Formula; System; Theory; Remark; Result
amorphous SiO2 with 4.1 OH per 100 Å² of surface; "reaction [C10H22Si]H* + RuO4 → [C10H22Si]ORuO2(OH)* at a full inhibitor layer of (dimethylamino)dimethyl(octyl)silane (bound by SiMe2(nOct)(NMe2) + H* → SiC10H23* + C2H7N; 2.8 per nm²), surface cell area 1.45 nm², p = 10 Pa"; transition-state theory on r2SCAN+rVV10; "not checked against measurements; one patch of a glass that a learned potential made; the reference layer relaxed to a lower form; the slab has a lower form; with estimated vibrations"; "Arrhenius activation energy of the reaction from the adsorbed state at 250 °C 0.97 eV; lg(A/s⁻¹) for the forward reaction of the adsorbed reactant, T = 250 °C 12.4; lg(k/s⁻¹) for the reaction starting from the adsorbed state, 250 °C 3.0; log10(k_rev/s⁻¹) at 250 °C -2.9; base-10 logarithm of the reactive sticking coefficient, 250 °C -7.2"
bare Cu(111); "reaction CCTBA → Co2(CO)5(C6H10)* + CO* (CCTBA = dicobalt hexacarbonyl tert-butylacetylene) at a full inhibitor layer of aniline (bound by aniline → C6H6N* + ½ H2; 5.4 per nm²), less one molecule per cell,, 1.48 nm² cell"; optB88-vdW//r2SCAN+rVV10; "not checked against measurements; a higher saddle may lie on the way; a surface atom is drawn up, over an unknown barrier; an unconfirmed saddle"; "apparent activation energy relative to the separated reactants 1.90 eV; activation energy from the adsorbed state 2.96 eV"
clean ruthenium (0001) surface; "reaction C8H10N* + H2O → PhNMe2 + OH* at a full inhibitor layer of N,N-dimethylaniline (bound by PhNMe2 → C8H10N* + ½ H2; 1.9 per nm²), surface cell area 1.57 nm², p = 10 Pa"; transition-state theory on r2SCAN+rVV10; this method missed its lab check on layers' densities and losses; "Arrhenius-form activation energy for release of the gaseous product from the surface at 250 °C 2.13 eV; log₁₀ of the Arrhenius prefactor for desorption of the gaseous reaction product, in s⁻¹, at 250 °C 20.8; log10 k_des (k_des in s⁻¹) for the gaseous product at 250 °C 0.2"
amorphous HfO2 with 6.7 OH per 100 Å² of surface; "reaction [C5H7O2]* + HfCpCl3 → Cl* + [C5H7O2]Hf(C5H5)Cl2* (HfCpCl3 = trichloro(cyclopentadienyl)hafnium) at a full inhibitor layer of acetylacetone (enol) (bound by Hacac + OH* → C5H7O2* + H2O; 3.3 per nm²), surface cell area 1.19 nm², p = 10 Pa"; transition-state theory on ωB97M-V//r2SCAN+rVV10; "not checked against measurements; from a constrained structure, not a true saddle; in the adsorbed product the ligand only bridges to the surface; one patch of a glass that a learned potential made; the product can fall back, so it assumes a further step that takes 1 s; the true top may be higher; with estimated vibrations"; "log10 of the site-normalised net rate (s⁻¹) at 150 °C, parallel reactions not considered -10.0; log10 of the site-normalised net rate (s⁻¹) at 250 °C, parallel reactions not considered -10.9; log10 of the site-normalised net rate (s⁻¹) at 350 °C, parallel reactions not considered -11.6"
clean TiN(100) surface; "reaction [C6H6N]* + Mo(CO)6 → [C6H6N]Mo(CO)5* + CO at a full inhibitor layer of aniline (bound by aniline → C6H6N* + ½ H2; 4.5 per nm²), less one molecule per cell,, surface cell area 1.78 nm², p = 10 Pa"; transition-state theory on optB88-vdW//r2SCAN+rVV10; "not checked against measurements; its electronic state is in doubt; with estimated vibrations"; "log10 of the site-normalised net rate (s⁻¹) at 150 °C, parallel reactions not considered -12.6; log10 of the site-normalised net rate (s⁻¹) at 250 °C, parallel reactions not considered -10.7; log10 of the site-normalised net rate (s⁻¹) at 350 °C, parallel reactions not considered -9.4"
clean tungsten (110) surface; "reaction Al(iBu)3 → C12H26Al* + H* (by C-H scission; Al(iBu)3 = triisobutylaluminium) at a full inhibitor layer of butanethiol (bound by BuSH → C4H9S* + ½ H2; 6.1 per nm²), less one molecule per cell,, surface cell area 1.48 nm², p = 10 Pa"; transition-state theory on r2SCAN+rVV10; "not checked against measurements; an unconfirmed saddle; assumes that the H is carried off; the reference layer relaxed to a lower form; with estimated vibrations"; "log10 of the site-normalised net rate (s⁻¹) at 150 °C, parallel reactions not considered -8.4; log10 of the site-normalised net rate (s⁻¹) at 250 °C, parallel reactions not considered -7.5; log10 of the site-normalised net rate (s⁻¹) at 350 °C, parallel reactions not considered -6.9"